r2SCAN+rVV10 gives monoclinic Cr2Rb2Se6Sn [C2/m] a Rb 4p orbital occupancy per atom of 6.0, an occupied Rb 4p band center relative to the valence band maximum of -11.20 eV, a Cr 3d orbital occupancy per atom of 4.7, an occupied Cr 3d band center relative to the valence band maximum of -1.79 eV, a Sn 5s orbital occupancy per atom of 1.3 and an occupied Sn 5s band center relative to the valence band maximum of -7.54 eV.